DFT results

Compound & Case & Functional & Remark & Result \\
\hline
amorphous Si3N4 with 4.3 NH2 and 4.3 NH per nm² & reaction N-H* + Mn(iPr-amd)2 → N-Mn(iPr-amd)* + HiPr-amd (Mn(iPr-amd)2 = bis(N,N'-diisopropylacetamidinato)manganese), 2.33 nm² cell & ωB97M-V//r2SCAN+rVV10 & r2SCAN+rVV10 missed its lab check on barriers; a higher saddle may lie on the way; its edge-sharing tetrahedra may be unusually reactive; one patch of a glass that a learned potential made; the adsorbed molecule has a nearly broken bond; the slab has a lower form & activation energy from the adsorbed state 0.37 eV \\
clean TiN(100) & reaction Mo(CO)6 → Mo(CO)5* + CO*, in-plane cell area 1.16 nm² & r2SCAN+rVV10 & this method missed its lab check on barriers; a higher saddle may lie on the way; an unconfirmed saddle & activation energy from the adsorbed state 0.57 eV; TS energy relative to separated reactants -1.09 eV \\
α-cristobalite SiO2(101) with 4.9 Si-H per nm² & reaction Si-H* + Hf(NEtMe)4 → Si-NEtMe* + HfH(NEtMe)3 (Hf(NEtMe)4 = tetrakis(ethylmethylamido)hafnium), 1.63 nm² cell & HSE06-D3(BJ)//r2SCAN+rVV10 & r2SCAN+rVV10 missed its lab check on barriers; an unconfirmed saddle & activation energy from the adsorbed state 0.52 eV; TS energy relative to separated reactants -0.34 eV \\
aminated m-HfO2(001) with 3.8 bridging NH2/nm² and 3.8 bridging OH/nm² & reaction O-H* + Ru(EtCp)2 → O-Ru(EtCp)* + EtCpH (Ru(EtCp)2 = bis(ethylcyclopentadienyl)ruthenium), in-plane cell area 1.06 nm² & HSE06-D3(BJ)//r2SCAN+rVV10 & r2SCAN+rVV10 missed its lab check on barriers; a higher saddle may lie on the way; crowded by its periodic images; the slab has a lower form & activation energy from the adsorbed state 2.56 eV; TS energy relative to separated reactants 1.36 eV \\
clean (10-10) facet of Ru & reaction MoOCl4 → MoOCl3* + Cl*, in-plane cell area 0.92 nm² & RPBE//r2SCAN+rVV10 & r2SCAN+rVV10 missed its lab check on barriers; a bond of the adsorbed molecule is much longer than in the gas; its electronic state is in doubt; other bonds change too; r2SCAN+rVV10's magnetism here may be an artefact & activation energy from the adsorbed state 0.13 eV \\